Calculated properties

* Ti2Pd3 (Cmcm): r2SCAN plasma frequency 2.97 eV, rms Fermi velocity 2.80 ×10⁵ m/s, resistivity times mean free path 17.3 ×10⁻¹⁶ Ω m², lowest plasma frequency 2.65 eV, highest plasma frequency 3.21 eV, resistivity times mean free path along best axis 14.9 ×10⁻¹⁶ Ω m²
* cubic PbCaF6 (Fm-3m): r2SCAN shear modulus 22.4 GPa, Young's modulus 59.4 GPa, Poisson ratio 0.33, density 3.74 g/cm³, hydrostatic bulk modulus 56.9 GPa, universal anisotropy index 8.9
* tetragonal Ru2MnHf3 (P4/mmm): r2SCAN electrons per atom (filled shells, Hf 5d) 3.0, band centre from the Fermi level (filled shells, Hf 5d) -2.68 eV, electrons per atom (filled shells, Mn 3d) 5.8, band centre from the Fermi level (filled shells, Mn 3d) -2.14 eV, electrons per atom (filled shells, Ru 4d) 7.4, band centre from the Fermi level (filled shells, Ru 4d) -2.82 eV
* tetragonal AlFePt2 (P4/mmm): r2SCAN volume 14.1 Å³ per atom
* tetragonal FeMnYP2 (I-4m2): r2SCAN largest spin moment within a sphere 2.65 μB
* tetragonal NbSe4 (P4/mcc): r2SCAN states at the Fermi level per eV per atom of its element (Nb 4d) 0.48, states at the Fermi level per eV per atom of its element (Se 4p) 0.15
* tetragonal CoMnYP2 (I-4m2): r2SCAN elastic constant (C11) 351 GPa, elastic constant (C12) 106 GPa, elastic constant (C13) 89.3 GPa, elastic constant (C33) 176 GPa, elastic constant (C44) 122 GPa, elastic constant (C66) 148 GPa
* Ti2V2Ir (I4/mmm): r2SCAN interband ε2 (0.5 eV) 77, interband ε2 (0.75 eV) 61, interband ε2 (1 eV) 48, interband ε2 (1.25 eV) 42, interband ε2 (1.5 eV) 35, interband ε2 (2 eV) 27
* BaBi2Al4O12 (I4/m): r2SCAN calculated band gap 2.31 eV
* Na2SO4-V: r2SCAN shifted to the HSE06 gap refractive index at 589 nm (along a) 1.52, refractive index at 589 nm (along b) 1.53, refractive index at 589 nm (along c) 1.52 [lab value: refractive index 1.464 (298 K), refractive index 1.477 (thenardite, at 589 nm)]
* Ba2CePaS6 (P21/c): r2SCAN+rVV10 net moment 0.10 μB per atom
* Cs2ZrIBr5 (I4mm): r2SCAN+rVV10 band centre from the valence band top (filled shells, Br 4p) -1.85 eV
* orthorhombic BaAs2Te4 (Fdd2): r2SCAN+rVV10 energy of formation -0.53 eV per atom
* orthorhombic TlRbBr4 (Pnna): r2SCAN+rVV10 energy above hull 1 meV/atom, cohesive energy 2.60 eV/atom, density 4.56 g/cm³, formation energy with spin-orbit coupling -1.076 eV/atom
* tetragonal Ag2GeTe4 (I-42m): r2SCAN+rVV10 states at Fermi level with spin-orbit coupling 0.60 per eV per atom
* rhombohedral Ga3Pu: r2SCAN elastic constant (C11) 122 GPa, elastic constant (C12) 45.7 GPa, elastic constant (C13) 49.4 GPa, elastic constant (C33) 145 GPa, elastic constant (C44) 55.5 GPa, elastic constant (C14) 3.3 GPa
* Li2AuGa (F-43m): r2SCAN elastic constant (C11) 86.3 GPa, elastic constant (C12) 60.9 GPa, elastic constant (C44) 58.7 GPa
* orthorhombic Au2S (Cmcm): r2SCAN elastic constant (C44) 23.2 GPa, elastic constant (C55) 1.8 GPa, elastic constant (C66) 3.6 GPa
* rhombohedral Zn16CuSc2 (R3m): r2SCAN nearest neighbours (Zn–Zn) 2.47 Å, nearest neighbours (Cu–Zn) 2.56 Å, nearest neighbours (Sc–Cu) 2.97 Å, nearest neighbours (Sc–Zn) 3.00 Å
* orthorhombic Ir3RhV2 (Cmmm): r2SCAN unscreened plasma energy of free electrons 4.54 eV, least unscreened plasma energy over polarisations 3.93 eV, lowest plasmon 12.47 eV, sunlight absorbed by an opaque piece 32 %, daylight through a 10 nm film 8 %, width of hyperbolic range 0.00 eV
* Ba2Pt6BAs (R-3m): r2SCAN energy of formation -0.69 eV per atom
* SrRh2GeSi (P4/nmm): r2SCAN absorption of a small sphere in water (400 to 700 nm) 25 μm²/μm³, absorption of a small sphere in water (700 to 1350 nm) 5.0 μm²/μm³
* triclinic ZrSrLi2Cl8 (P-1): r2SCAN+rVV10 electron density of states mass 4.5 m_e, effective density of conduction states at 300 K 2.4e+20 per cm³, distance to the next conduction band 0.13 eV, hole mass 3.7 m_e, hole density of states mass 4.2 m_e, effective density of valence states at 300 K 2.1e+20 per cm³
* Ba2Pd3CuGa4 (P-4m2): r2SCAN resistivity times mean free path along worst axis 30.0 ×10⁻¹⁶ Ω m²